| Formula | Space group | Theory | Remark | Result |
|---|---|---|---|---|
| HfTiRuPtSb2 | Cc | DFT (r2SCAN) | doubtful | electron effective mass m* 0.79 m0 |
| NiRu₃Ti₂ | R3̄m | PET-OMat-S (machine-learned potential) | - | bulk modulus B_0 205 GPa |